DFT results

According to r2SCAN+rVV10, MgCp2 adsorbed on Mo(110), with half a layer of O in threefold hollows (2×1) (not dissociated, surface concentration 0.89E14 cm-2) (remark: partly dissociated, with a bond stretched by over 18%) has a shortest bond from adsorbate C to surface Mo of 2.40 Å, a shortest bond from adsorbate H to surface Mo of 2.12 Å, a shortest bond from adsorbate Mg to surface O of 2.05 Å, a largest change in Mg-C bond length on adsorption of 1.309 Å, a largest change in C-C bond length on adsorption of -0.046 Å and a largest change in C-H bond length on adsorption of 0.024 Å.